Calculated properties

At the r2SCAN+rVV10 level, the reaction Ga-O + H2 → Ga-H + H-O of one molecule with one Ga-O bond in non-crystalline InGaZnO<sub>4</sub> (at one 2.11 Å bond picked as typical, with the attacked Ga bonded to 5 O, and the leaving O to 1 Zn, 2 In and 1 Ga at angles of 98°, 110° and 139° to the bond, at the transition state) (remark: a learned potential made the glass; other bonds change too; reducing the cations instead may be far more favourable) shows an imaginary normal-mode frequency with the remainder of the glass matrix immobilized of 142 cm^-1, a distance of the departing oxygen atom from the attacked gallium atom of 3.02 Å, an internuclear distance r between the target gallium and the molecule's hydrogen atom that attacks it of 1.94 Å, a distance between the attacking H of the molecule and the transferred H of 0.76 Å and an O(leaving)–H(transferred) distance of 1.81 Å. According to r2SCAN+rVV10, HNEtMe adsorbed on amorphous SiO2 with 4.1 OH per nm² (coverage 0.69 per nm², intact) (remark: one small patch, and a learned potential made the glass; the surface is metastable, as it has a lower form; at best metastable, as a reacted form is lower in r2SCAN+rVV10) has an adsorption-induced deformation energy of the surface of 0.52 eV, a deformation energy of the adsorbate of 0.02 eV, an interaction energy between the deformed adsorbate and the deformed surface of -1.61 eV and a dispersion component of the adsorption energy from the nonlocal correlation functional of -0.35 eV.